We ran HSE06@PBE on the (001) face of m-HfO2 (7.9 Å thick layer) and found that its theoretical E_gap is 6.09 eV. Measurements on bulk HfO2 (monoclinic, P21/c) find a band gap of 5.7 eV.
When the (010) surface of CdBiS2Br (C2/m) (6.0 Å film) is calculated with LDA, the theoretical E_gap is 0.82 eV.
When the (010) face of ordered GeSe0.5Te0.5 (Cm) (8.1 Å thick layer) is calculated with r²SCAN, the theoretical E_gap is 0.98 eV.
When the (10-10) surface of wurtzite AlN (P63mc) (16.2 Å film) is calculated with revTPSS, the theoretical E_gap is 2.91 eV. As measured, bulk AlN (2H, P63mc) has a band gap of 6.2 eV (300 K).